r²SCAN+rVV10 run on NpLa2Cs3Te6 (No. 12) finished: energy above hull = 1 meV/atom
r²SCAN+U+rVV10 run on Co3Rb6Cl14 (No. 1) finished: energy above hull = 57 meV/atom, density = 2.86 g/cm³